Compound & System & Theory & Remark & Result \\
\hline
interstitial O near the interface of amorphous Al2O3 on amorphous In3GaZn2O8 & 5.0 Å into the amorphous Al2O3 from interface 2, bonded to 2 Al + 1 O at charge 0, bonded to 3 Al at charge -2 & r2SCAN & one site in one model; a metastable level in HSE06; its depth differs with its charge; the same calculation in HSE06 missed its lab check & Fermi level above the amorphous In$_3$GaZn$_2$O$_8$ VBM at which charge states 0 and -1 have equal formation energy 1.00 eV; Fermi level above the amorphous In$_3$GaZn$_2$O$_8$ VBM at which charge states -1 and -2 have equal formation energy 0.57 eV \\
amorphous In-Ga-Zn oxide (In:Ga:Zn = 2:3:1) & O atom (of a hydroxyl; neighbours In at 2.23 Å (which has 6 O), In at 2.26 Å (5 O), In at 2.40 Å (6 O); H at 0.984 Å; 0.98 Å from the defect) at interstitial H (charge +1; as a hydroxyl; nearest metals Ga at 2.5 Å, In at 2.6 Å, In at 2.6 Å, In at 2.8 Å and Zn at 3.2 Å), 1 eV broadening, energy scale calibrated to ZnO's measured peak & LAK with a full core hole on r2SCAN geometries & not checked against measurements; a learned potential made the glass; includes a lasting rearrangement of the glass & O K-edge XAS peak cross-section (1st of 3 peaks) 1.05 Mb; X-ray absorption cross-section σ at the 2nd of 3 O K-edge peaks 1.31 Mb; σ$_{peak}$ (O K-edge XAS, peak 3 of 3) 1.26 Mb \\
reaction Cu(dmap)2* → Cu(CH3N(CH3)CH2C(CH3)O)(dmap)* + H* on Al-terminated θ-CuAl2(001) precovered with 16.4 H per nm² & 1.83 nm² cell, dmap: 1-dimethylamino-2-propoxide & rev-vdW-DF2 & the saddle has no imaginary mode on a rigid slab; the surface itself rearranges; the layer rearranges into a higher form than its reference, and a lower one may exist; may include a further rebuilding of the surface & r(C···H) of the scissile bond in the transition structure 2.74 Å; ZPE(TS) − ZPE(reactant state) -0.20 eV \\
wurtzite Al$_{0.67}$Sc$_{0.33}$N(0001) thin-film capacitor with its top and bottom Pt(111) electrodes shorted together & 8 cation planes, ordered alloy with zigzag chains of the minority cation, fcc Pt strained to the film, abrupt single-domain model, first metal plane of the top electrode replaced by Al, polarization pointing toward the top interface & LDA on r2SCAN+rVV10 geometries & the same calculation in HSE06 missed its lab check; an electrode reconstructed & electron Schottky barrier height with polarization pointing away from the interface 1.43 eV; n-type Schottky barrier with polarisation pointing towards the interface 1.03 eV; p-type Schottky barrier with polarisation pointing away from the interface 1.24 eV; p-type Schottky barrier with polarisation pointing towards the interface 1.64 eV \\